DFT results

Formula, System, Functional, Remark, Impurity segregation energy with respect to a substitutional lattice site in bulk RuAl (negative if bound) [eV]
Mo-for-Al substitution at the Σ5 (310)[001] symmetric tilt grain boundary in RuAl of CsCl type, "substituting for Al 2.6 Å from the boundary plane, one solute atom per 0.84 nm²", r2SCAN, not checked against measurements, 0.59